Computed values

compound & space group & theory & result \\
\hline
InNbS2 & P-6m2 & r2SCAN & crystal density 5.60 g/cm³; energy relative to competing phases 38 meV atom⁻¹; cohesive energy 4.69 eV per atom; density of states at the Fermi level 0.40 per eV per atom \\
Ba3BiSnO4 & Pmmn & r2SCAN & crystal density 6.67 g/cm³; energy relative to competing phases 125 meV atom⁻¹; cohesive energy 4.72 eV per atom \\
Al2ZrO5 & Cmcm & AFQMC on cohesion (with the RPA's size correction) & AFQMC cohesive energy 6.76 eV per atom; fraction of the cohesive energy due to electron correlation 30 % \\
Co3Si5 & C2/m & r2SCAN & ΔE_f -0.41 eV per atom \\
β-RhBi2 & - & r2SCAN+rVV10 & ΔE_f -0.21 eV per atom \\
NiCoSnS4 & P3m1 & r2SCAN+rVV10 & crystal density 4.39 g/cm³; energy relative to competing phases 116 meV atom⁻¹; cohesive energy 4.10 eV per atom; density of states at the Fermi level 0.34 per eV per atom \\
Sr2CrMn2P2O2 & I4/mmm & HSE06 & calculated min. direct gap 1.69 eV \\
Ta3Mo3C & P4/mmm & r2SCAN & net magnetic moment μ 0.00 μB per atom \\